First-principles data

1. Co3SiAl2 in P4/mmm: PBEsol stiffness matrix element C13 158.8 GPa, stiffness matrix element C33 277.6 GPa, stiffness matrix element C44 144.2 GPa, max. atomic spin moment ms 0.490 μB, polycrystalline Poisson's ratio ν (Hill average) 0.278, longitudinal acoustic velocity (polycrystalline average) 7.278 km s⁻¹
2. Na2ScO6Cl in R-3: SOGGA stiffness matrix element C13 82.14 GPa, stiffness matrix element C33 236.5 GPa, stiffness matrix element C44 77.64 GPa, polycrystalline Poisson's ratio ν (Hill average) 0.261, longitudinal acoustic velocity (polycrystalline average) 8.187 km s⁻¹, polycrystalline transverse sound velocity 4.658 km s⁻¹
3. LaZrN₂ in R3̄m, #166: PBEsol stiffness matrix element C13 133.5 GPa, stiffness matrix element C33 377.4 GPa, stiffness matrix element C44 134.8 GPa, free-carrier plasma energy averaged over all directions 5.480 eV, ħω_p,ab 5.481 eV, ħω_p,c 5.479 eV
4. K₂AlGaTe₄ in I4̄2m, #121: BEEF-vdW stiffness matrix element C13 8.03 GPa, stiffness matrix element C33 56.70 GPa, stiffness matrix element C44 10.72 GPa, polycrystalline Poisson's ratio ν (Hill average) 0.244, longitudinal acoustic velocity (polycrystalline average) 2.887 km s⁻¹, polycrystalline transverse sound velocity 1.679 km s⁻¹
5. CsYSe₂ in P3̄m1, #164: PBEsol stiffness matrix element C13 20.09 GPa, stiffness matrix element C33 83.74 GPa, stiffness matrix element C44 18.64 GPa, polycrystalline Poisson's ratio ν (Hill average) 0.265, longitudinal acoustic velocity (polycrystalline average) 3.631 km s⁻¹, polycrystalline transverse sound velocity 2.054 km s⁻¹
6. ScPt₂Zn in I4/mmm, #139: PBEsol stiffness matrix element C13 146.7 GPa, stiffness matrix element C33 250.5 GPa, stiffness matrix element C44 87.85 GPa, free-carrier plasma energy averaged over all directions 5.422 eV, ħω_p,ab 3.555 eV, ħω_p,c 7.932 eV
7. ZrTiCSe in R3m, #160: PBEsol stiffness matrix element C13 104.4 GPa, stiffness matrix element C33 328.6 GPa, stiffness matrix element C44 144.3 GPa, polycrystalline Poisson's ratio ν (Hill average) 0.206, longitudinal acoustic velocity (polycrystalline average) 7.146 km s⁻¹, polycrystalline transverse sound velocity 4.349 km s⁻¹
8. Ba₃Cu₂Cd₂As₄ in P3̄m1, #164: HSE06 stiffness matrix element C13 27.30 GPa, stiffness matrix element C33 85.96 GPa, stiffness matrix element C44 31.48 GPa, polycrystalline Poisson's ratio ν (Hill average) 0.230, longitudinal acoustic velocity (polycrystalline average) 3.982 km s⁻¹, polycrystalline transverse sound velocity 2.359 km s⁻¹